DFT results

compound; case; functional; remark; segregation energy from a substitutional site in bulk IrAl (negative if bound) [eV]
S substituting for Ir at the Σ3 (111)[1-10] symmetric tilt grain boundary in CsCl-type IrAl; substituting on the most compressed Ir site, one solute atom per 0.62 nm²; r2SCAN; "not checked against measurements; the solute relaxes over 1 Å off that site"; -1.13